DFT results

Q: What does r²SCAN+SOC give for CuGaSb [I4mm]?
A: The density of states N(E) averaged over approximately EF ± 0.2 eV is 0.377 states/eV per atom and the ⟨vF⟩ is 9.296 10⁵ m/s.